r²SCAN gives Co4NiPt4 in I4/mmm (remark: metallic, and in good metals electrons carry most of the heat) a B/G ratio of 2.74, a longitudinal elastic wave velocity (v$_l$) of 4.76 km s⁻¹, a speed of sound (transverse waves) of 2.36 km s⁻¹, an average speed of sound of 2.65 km s⁻¹, a Debye temperature of 335 K and a theoretical minimum κ$_L$ of 0.95 W/mK.